DFT results

Within r2SCAN on HSE06 geometries, an interstitial fluorine atom adjacent to vanadium incorporated on the silicon sublattice in 4H-SiC (space group No. 186) (4H polytype, charge -2, spin 1, on the hexagonal site of Si, about Cs symmetry, nucleus: Si with 4 C at 1.81 to 1.91 Å, 3.1 Å from the atom with the most spin, mean of 2 alike) (remark: the isotropic part lacks core polarization) is found to have an isotropic ²⁹Si hyperfine coupling a of -11.9 MHz and an axial ²⁹Si hyperfine coupling b (A∥ = a + 2b) of -0.65 MHz.
A nearest-neighbor Cr_i–Zn_Si pair in Si (charge 0, spin 2, about Cs symmetry, nucleus: Si with 4 Si at 2.33 to 2.42 Å and 1 Cr at 2.54 Å, 2.54 Å from the atom with the most spin, mean of 2 alike) was studied in DD-PBE0 on HSE06 geometries (remark: the isotropic part lacks core polarization), where its isotropic ²⁹Si hyperfine coupling a equals 7.06 MHz and its axial ²⁹Si hyperfine coupling b (A∥ = a + 2b) equals 1.07 MHz.
Within PBEsol on HSE06 geometries, Mg on Si's site next to interstitial O in beta-Si3N4 (space group P63/m) (charge -1, spin 1/2, about Cs symmetry, nucleus: Si with 4 N at 1.71 to 1.79 Å, 2.5 Å from the atom with the most spin, mean of 2 alike) (remark: the isotropic part lacks core polarization) is found to have an isotropic ²⁹Si hyperfine coupling a of -4.21 MHz and an axial ²⁹Si hyperfine coupling b (A∥ = a + 2b) of -2.19 MHz.
Within PBEsol on HSE06 geometries, Ga on Si's site next to Ga on Si's site in α-quartz SiO2 (space group P3221) (charge -1, spin 1/2, about C1 symmetry, nucleus: Si with 4 O at 1.59 to 1.62 Å, 3.99 Å from the atom with the most spin) (remark: the isotropic part lacks core polarization) is found to have an isotropic ²⁹Si hyperfine coupling a of 3.40 MHz and an axial ²⁹Si hyperfine coupling b (A∥ = a + 2b) of -0.31 MHz.
Within HSE06 hybrid DFT, vanadium incorporated on the silicon sublattice in sinoite (Si2N2O) (charge -2, spin 3/2, about C1 symmetry, nucleus: Si with 1 O at 1.64 Å and 3 N at 1.65 to 1.76 Å, 3.28 Å from the atom with the most spin) (remark: the isotropic part lacks core polarization) is found to have an isotropic ²⁹Si hyperfine coupling a of -14.7 MHz and an axial ²⁹Si hyperfine coupling b (A∥ = a + 2b) of -0.69 MHz.
Ti on Hf's site next to a vacancy of Si in HfSiO4 (space group I41/amd) (charge -1, spin 1/2, about C2v symmetry, nucleus: Si with 4 O at 1.62 to 1.64 Å, 4.28 Å from the atom with the most spin, mean of 2 alike) was studied in HSE06 hybrid DFT (remark: the isotropic part lacks core polarization), where its isotropic ²⁹Si hyperfine coupling a equals 0.63 MHz and its axial ²⁹Si hyperfine coupling b (A∥ = a + 2b) equals -0.13 MHz.